Erbium on the niobium site in wolframite-type NbInO4 (1 out of 4) was studied in SevenNet-0 (machine-learned potential), where its substitution energy equals 2.41 eV.

Within PBEsol, the PdZr2Ge2 (100) surface in No. 127 (9.9 Å thick) is found to have a density of states within about 0.2 eV of the Fermi level of 0.718 states/eV per atom.